DFT results

| formula | symmetry | theory | result |
|---|---|---|---|
| FeTiV4O12 | C2 | r2SCAN+U | electric field gradient (EFG) Vzz at iron nuclei 15.2 ×10²¹ V/m²; (Vxx − Vyy)/Vzz at the Fe site 0.12; electric field gradient (EFG) Vzz at titanium nuclei 1.46 ×10²¹ V/m²; (Vxx − Vyy)/Vzz at the Ti site 0.79; modulus of the titanium nuclear quadrupole coupling e²Qq/h 8.71 MHz; highest Ti NQR frequency 1.74 MHz |
| Mn2Pt3Cu | Pmmm | r2SCAN with spin–orbit coupling | anisotropy constant K 3.71 MJ/m³; MCA energy 0.99 meV per magnetic atom |